According to DFT (r2SCAN), W₂Ru₆B (space group Fm3̄m, No. 225) has a Re(ε) at 633 nm of -1.4 and a dielectric loss factor ε″ at 633 nm wavelength of 53.
At the DFT (r2SCAN) level, La₁₂ZnSi₅ (space group Immm, No. 71) shows a Re(ε) at 633 nm of -2.9 and a dielectric loss factor ε″ at 633 nm wavelength of 22.
According to DFT (r2SCAN), Y₂IrSn₂ (space group C2/m, No. 12) has a Re(ε) at 633 nm of 4.7 and a dielectric loss factor ε″ at 633 nm wavelength of 16.
At the DFT (r2SCAN) level, Zr₄Ni (space group P1̄, No. 2) shows a Re(ε) at 633 nm of -4.5 and a dielectric loss factor ε″ at 633 nm wavelength of 25.